Calculated properties

formula & case & method & remark & electronic energy of the fourth transition state relative to the separated reactants (Si-N breaks and H transfer) [kJ/mol] & electronic energy ΔE of the product complex referenced to the free reactants [kJ/mol] \\
\hline
NH3-assisted hydrolysis of the Si–N bond in the silicon nitride cluster model SiF3-N(SiH3)2 in aqueous solution & 3 further explicit waters, etchant at 1 mol/L, associative path & ωB97M-V/SMD//B3LYP-D4 & this method missed its lab check & -56.8 & -140.0 \\